Simulation summary

AgAl2S4 (space group P-42m) by GGA-PBEsol => bulk modulus 44 GPa
triclinic C₂₄H₁₀F₂₄N₁₀Ir₂ (space group #2) by r2SCAN+rVV10 => bulk modulus 12 GPa
cubic IrLu₂Ru (space group #225) by r²SCAN => bulk modulus 150 GPa
monoclinic Cd₆SSe₂Te₃ (space group #6) by Stillinger-Weber (force field) => bulk modulus 48 GPa
trigonal Ba₃CoLa₆Ru₂ (space group #162) by MACE-MPA-0 (machine-learned potential) => bulk modulus 23 GPa
monoclinic CrRh₆Ru₂ (space group #12) by GGA-PBEsol => bulk modulus 303 GPa
trigonal NiO₆SrTe (space group #149) by GGA-PBEsol => bulk modulus 107 GPa
Cr7Sn (space group Pm-3) by LDA => bulk modulus 211 GPa
rhombohedral Co₃Cu₂Ti₂ (space group #160) by SevenNet-l3i5 (machine-learned potential) => bulk modulus 171 GPa
Na2ThSb2 (space group P-3m1) by r²SCAN => bulk modulus 38 GPa
Zr3NbMn4 (space group Pmmm) by MACE-MPA-0 (machine-learned potential) => bulk modulus 131 GPa
cubic IrSn₂ (space group #225) by PET-MAD-S 1.6 (machine-learned potential) => bulk modulus 110 GPa
tetragonal CoPdTi₄ (space group #123) by GGA-PBEsol => bulk modulus 157 GPa
Cu2InSn (space group Pmc21) by PET-OMat-S (machine-learned potential) => bulk modulus 73 GPa
orthorhombic AgCsSe₂Zn (space group #67) by MACE-MPA-0 (machine-learned potential) => bulk modulus 17 GPa
monoclinic C₂H₆N₄Se₂ (space group #14) by rVV10 => bulk modulus 20 GPa